compound & space group & case & functional & remark & result \\
\hline
InGaNAs & Cm & (010) surface, 3.7 Å film & r2SCAN+rVV10 & - & calculated energy gap 1.80 eV \\
Ta$_4$Co$_5$ & I4/mmm & - & SevenNet-0 (machine-learned potential) & without LO-TO splitting & top zone-centre optical mode 225 cm⁻¹ \\
Ba$_5$As$_2$ & P-1 & neutral vacant Ba site (Va$_\text{Ba}$) (3-fold site), arsenic-rich, 28 atoms/cell & vdW-DF3-opt2 & doubtful: it includes the strain energy of another functional's geometry & ΔE$_f$ 0.05 eV \\
Al3B2P5 & R3m & neutral B vacancy (site 2 of 2), 30-atom cell & vdW-DF-C09 & doubtful: the moment doesn't fit the electron count, so bands are partly filled on this k-mesh & net spin magnetization integrated over the cell 0.840 Bohr magnetons; maximum spin magnetic moment on a single atom 0.174 Bohr magnetons \\
Sn2GeSi2C & Cm & - & DFT (LDA) & - & electronic density of states near the Fermi level (within about 0.4 eV) 0.169 states/eV per atom \\
Ga3AlPAs3 & Pc & Be substituting for Al, 1 in 4 & r2SCAN+SOC & doubtful: it includes the strain energy of another functional's geometry & substitution energy E$_{sub}$ 0.98 eV \\
Au$_4$Zn$_3$In & P4/mmm & neutral Zn-on-Au antisite defect (Zn$_\text{Au}$), 32-atom supercell & DFT-r2SCAN & - & mean outward displacement of first-shell atoms from the defect site -0.024 angstrom; max. displacement of host atoms 0.415 angstrom \\
Mg$_2$PbMnO$_6$ & R3 & - & DFT-PBEsol & - & formation energy -1.92 eV/atom \\